Simulation summary

| formula | space group | functional | result |
|---|---|---|---|
| Ba2Ge18Ir18K3Na3Sr4 | Cmm2 | r²SCAN | energy of formation -0.57 eV/atom |
| S5Ta2 | C2/m | rev-vdW-DF2 | energy of formation -0.95 eV/atom |
| CaCuMgSe4V | Cmc21 | r²SCAN | density 4.93 g/cm³; energy above competing phases 126 meV/atom; cohesive energy 4.01 eV/atom |
| Be3Fe4Si | I4/mcm | GGA-PBEsol | volume 9.4 Å³/atom |
| Mn4CuGe | P4/mmm | r²SCAN | net moment 0.00 μB/atom |
| Fe4PdRh3 | P4/mmm | r²SCAN | bulk modulus 203 GPa |
| AlB4Be4In3S16 | P-4 | r²SCAN | density 3.26 g/cm³; energy above competing phases 65 meV/atom; cohesive energy 4.28 eV/atom |
| MnN5Zr3 | C2/m | r²SCAN | density 5.71 g/cm³; energy above competing phases 94 meV/atom; cohesive energy 6.36 eV/atom; states at Fermi level 0.25 per eV per atom |